Within hybrid DFT (HSE06), the NiAgSe3(010) surface (C2/m, monoclinic) (11.6 Å thick layer) is found to have a WF of 5.20 eV.

A (101) film of LaYAu4 (about 10 Å thick, with Pd for the outermost Au) was studied in HSEsol+SOC, where its WF equals 3.85 eV.

Within DFT (PBEsol), the Nb6MoCr(100) surface (I4/mmm, tetragonal) (4.5 Å thick layer) is found to have a WF of 4.47 eV.

Within DFT (PBEsol), the (110) surface of Sc3Zn2Ga (P4/mmm) (9.3 Å film) is found to have a WF of 3.93 eV.